Computed values

RhPd4InSe [P4/mmm]
functional: PBEsol
density: 10.78 g cm⁻³
density of states at the Fermi level: 0.27 per eV per atom

WMo2Se6 [P3m1]
functional: r2SCAN+D4
density: 7.53 g cm⁻³
energy relative to the most stable decomposition products: 1 meV per atom

tetragonal LaOCl [P4/nmm]
functional: r2SCAN+D4
lowest Γ-point optical vibrational wavenumber: 118 cm^-1
maximum phonon frequency ω_max at Γ (with NAC): 539 cm^-1
smallest principal static dielectric constant: 10.81

YAgSn [P6_3mc]
functional: r2SCAN
spectral bandwidth of optical hyperbolicity: 0.00 eV
CIE 1976 a,b chroma: 8
CIE L*: 79
CIELAB a*: 0.00
yellowness (b*): 8
lowest principal plasma energy: 1.25 eV

RbYTe2 [P6_3/mmc]
functional: r2SCAN+rVV10
static relative permittivity: 11

YNi2Zn3 [P6/mmm], wavelength: 633, thickness: 10
functional: PBEsol
lowest principal plasma energy: 4.81 eV
reflectance R at λ = 633 nm: 54 %
LSPR quality factor −ε′/ε″ (λ = 633 nm): 0.46
CIE L*: 78
CIELAB a*: -2
yellowness (b*): 0.00

Pb2Sb2O7 [Ima2]
functional: r2SCAN
magnetic moment: 0.0 μB per atom

yttrium chloride (YCl3) [P6_3/m]
functional: DD-RSH-CAM with spin-orbit coupling
theoretical difference between the lowest direct and fundamental band gaps (E_dir − Eg) in DD-RSH-CAM: 0.00 eV

Nb10O23I4 [Cmm2]
functional: r2SCAN+rVV10
volume per atom: 16 Å³ per atom

YBiO2Cl2 [P4/nmm]
functional: r2SCAN+D4
remark: without LO-TO splitting
top zone-centre optical mode: 563 cm^-1

AgBiSbAs5P8 [Pnma], temperature: 300
functional: Boltzmann equation in r2SCAN
mean relative phonon linewidth at 300 K (r2SCAN): 4.3 %

monoclinic barium carbonate
functional: PBE0
electronic band gap at the PBE0 level: 7.04 eV

lead(II) bromide (PbBr2) [Fm-3m], temperature: 300
functional: PET-OMAD, anharmonic (SCPH) (on a structure that the potential relaxed and DFT didn't)
minimum static SCPH frequency in the supercell at 300 K with a machine-learning interatomic potential: 13 cm^-1
static frequency of the softest cell-doubling mode at 300 K (SCPH, machine-learned potential): 13 cm^-1
static SCPH frequency of the lowest zone-center optical mode (when polar) at 300 K using an MLIP: 49 cm^-1
σ^A(300 K) from SCPH using an ML potential: 0.51
F_vib(300 K, SCPH, MLIP): -89.6 meV per atom
lowest temperature of dynamical stability from SCPH with an MLIP: 0.0 K

NaAu [Pm-3m]
functional: r2SCAN, for the best-conducting or the mean polarisation
ħω at interband Im ε = 1 (best-conducting or mean polarization): 1.36 eV
energy of the first plasmon for the polarisation of highest conductivity or averaged over polarisations: 1.09 eV

Rb3AuPb4 [Imm2]
functional: r2SCAN+rVV10
theoretical energy gap: 0.3 eV

perovskite barium zirconium sulfide [Pnma]
functional: r2SCAN
high-frequency dielectric constant: 8.29

Na2Ba(O2)2 [C2/m]
functional: r2SCAN+rVV10
volume per atom: 14 Å³ per atom

Pa2Pd3Ge4 [P-1]
functional: r2SCAN
volume per atom: 19 Å³ per atom

Lu2CBr2 [R-3m]
functional: r2SCAN+rVV10
magnetic moment: 0.0 μB per atom

NaLi2Br3 [Cmc21]
functional: r2SCAN
max. k_t²: 20.9 %
highest longitudinal piezoelectric charge constant: 73.4 pC/N
maximum longitudinal piezoelectric constant e33: 0.48 C m⁻²
g33,max: 815.8 mV m/N
piezoelectric d coefficient for hydrostatic loading: 12.6 pC/N
maximum shear piezoelectric coefficient: 85.7 pC/N

NaBePdBr5 [Pm]
functional: r2SCAN+rVV10
magnetic moment: 0.0 μB per atom

ferroelectric tin thiohypodiphosphate
functional: r2SCAN
magnetic moment: 0.0 μB per atom

Li2CaHfF8 [I-4]
functional: DD-r2SCANH with spin-orbit coupling
difference between the lowest direct and fundamental band gaps (E_dir − Eg) in DD-r2SCANH: 0.05 eV

Ba3Mg4Ge4 [I4/mmm]
functional: r2SCAN
density: 4.49 g cm⁻³
energy relative to the most stable decomposition products: 5 meV per atom
cohesive energy per atom: 3.19 eV/atom
density of states at the Fermi level: 0.08 per eV per atom